Simulation summary

Ru-Ni-Cu compound RuNi$_2$Cu (R3m, rhombohedral), (11-20) facet, 6.4 Å thick by HSE06 → density of states within about 0.2 eV of the Fermi level 0.265 states/eV per atom, spin polarisation near the Fermi level -16.62 %, largest spin moment on one atom 1.228 μB
cobalt gallium germanide Co$_4$Ga$_3$Ge (P4/mmm, tetragonal) by LDA → magnetic moment 0.15 μB/atom